First-principles data

Crystal & Symmetry & System & Theory & IP [eV] \\
\hline
rhombohedral NaHFCl(11-20) slab & R3m & 10.2 Å thick film & DFT-r2SCAN & 7.2 \\